First-principles data

When Na$_{6}$AsBi(11$\bar{2}$0) surface (space group P$\bar{6}$m2) (5.2-Å-thick slab) is calculated with DFT (PBEsol), the VBM depth below vacuum is 2.89 eV.

We ran r2SCAN+D3(BJ)-ATM on BaGeAs$_{2}$(110) surface (space group I$\bar{4}$2d) (7.9-Å-thick slab) and found that its VBM depth below vacuum is 4.13 eV.

When a (11$\bar{2}$0)-oriented surface of magnesium lead fluoride MgPbF$_{6}$ (space group R$\bar{3}$) (8.0-Å-thick slab) is calculated with r2SCAN+SOC, the VBM depth below vacuum is 9.64 eV.

When neutral v$_{S}$ (site 2 of 3) in a sheet of Sb$_{2}$S$_{3}$ (30 atoms per supercell) is calculated with SOGGA, the VBM depth below vacuum is 4.67 eV.

We ran HISS on ordered CdS$_{0.6}$Te$_{0.4}$(100) surface (space group Imm2) (4.3-Å-thick slab) and found that its VBM depth below vacuum is 6.59 eV.

We ran r2SCAN+rVV10 on a sheet of Ga2TeSe (space group C2/m) (1 layer) and found that its VBM depth below vacuum is 5.76 eV.

When the (10-11) surface of SrCa8Bi6 (space group R-3) (14.8 Å film) is calculated with HISS+SOC, the VBM depth below vacuum is 3.49 eV.

We ran r2SCAN meta-GGA on S$_{Te}$ (next to 3 Sb) in a sheet of ScSbSe$_{2}$Te (substitution level 1/6) (remark: doubtful) and found that its VBM depth below vacuum is 5.07 eV.

We ran HISS on α-OsP$_{4}$(010) surface (14.0-Å-thick slab) and found that its VBM depth below vacuum is 6.12 eV.

We ran HSE06 hybrid DFT on vacancy-ordered double perovskite Cs$_{2}$HfBr$_{6}$(111) surface (12.4-Å-thick slab) and found that its VBM depth below vacuum is 7.07 eV.

We ran TM on a (100)-oriented surface of potassium lithium sulfide KLiS (space group P4/nmm) (8.5-Å-thick slab) and found that its VBM depth below vacuum is 3.96 eV.

We ran vdW-DF2 on YSeF(11$\bar{2}$0) surface (space group P6$_{3}$/mmc) (9.9-Å-thick slab) and found that its VBM depth below vacuum is 6.79 eV.

We ran r2SCAN+rVV10 on a (10$\bar{1}$0)-oriented surface of calcium tin telluride CaSn$_{2}$Te$_{3}$ (space group P$\bar{3}$m1) (11.6-Å-thick slab) and found that its VBM depth below vacuum is 4.93 eV.

When Pb$_{5}$SnS$_{4}$Se$_{2}$(10$\bar{1}$0) surface (space group P$\bar{3}$m1) (3.6-Å-thick slab) is calculated with MS2, the VBM depth below vacuum is 4.29 eV.

We ran DFT (PBEsol) on Ag$_{2}$SnS$_{2}$Se(100) surface (space group Cmc2$_{1}$) (18.3-Å-thick slab) and found that its VBM depth below vacuum is 5.24 eV.

When a two-dimensional (2D) nanosheet of cobalt chloride CoCl$_{3}$ is calculated with vdW-DF-cx, the VBM depth below vacuum is 6.36 eV.

We ran PBEsol+D3 on the (010) surface of InAl2As3 (space group Pmn21) (12.4 Å film) and found that its VBM depth below vacuum is 5.05 eV.

When a two-dimensional (2D) nanosheet of GeAsSe (space group C2/m) (2 ML) is calculated with r2SCAN+D3(BJ)-ATM, the VBM depth below vacuum is 4.94 eV.

When the (100) surface of MgZn5O6 (space group C2/m) (19.1 Å film) is calculated with HISS, the VBM depth below vacuum is 6.28 eV.

We ran r2SCAN+SOC on a (11$\bar{2}$0)-oriented surface of rubidium samarium selenide RbSmSe$_{2}$ (space group R$\bar{3}$m) (4.3-Å-thick slab) and found that its VBM depth below vacuum is 5.06 eV.

We ran DFT-LDA on the (11-20) surface of Cd4ZnSe5 (space group R3m) (8.5 Å film) and found that its VBM depth below vacuum is 5.81 eV.

When SrGeF$_{6}$(11$\bar{2}$0) surface (space group R$\bar{3}$m) (7.1-Å-thick slab) is calculated with HSEsol, the VBM depth below vacuum is 11.19 eV.

We ran rVV10 on a two-dimensional (2D) nanosheet of Sb$_{2}$SeTe$_{2}$ (space group P2/m) (1 ML) and found that its VBM depth below vacuum is 5.38 eV.

When Ga$_{4}$NP$_{2}$As(010) surface (space group Cm) (5.6-Å-thick slab) is calculated with HSE12, the VBM depth below vacuum is 5.96 eV.